DFT results

HSE06 predicts that AgGaSTe (space group I212121) has a ΔEf of -0.5 eV atom⁻¹. TPSS predicts that a neutral As antisite on the Al site (site 2 of 5) in In₂Al₅As₆Sb (space group #8) (supercell of 42 atoms) has a calculated largest Eg near the Fermi energy of 0.662 eV and a calculated occupied-unoccupied gap of 0.662 eV. r2SCAN gives a neutral P vacancy (site 2 of 2) in Al5P3As2 (space group C2) (30-atom cell) a net μ_spin per cell of 1 μ_B and a highest spin moment of any atom of 0.070 μ_B. r2SCAN gives the neutral Ba vacancy in Ba₂Pd₄ZnIn₃ intermetallic (space group #21) (supercell of 30 atoms) a DOS within ~0.4 eV of EF of 0.466 states/eV per atom.